Computed values

Within r2SCAN, P diffusion along the coincidence-site-lattice interface between Ir(111) and O-terminated α-quartz SiO₂(0001) (matched at 13:4 surface cells, rotated by 13.9°, SiO2 strained by -0.4% and -0.4%) (remark: this method missed its lab check; an idealized interface; metastable, as the host can rebuild around the defect) is found to have an energy of the P interstitial or interstitialcy above the most stable state of P there of 0.00 eV.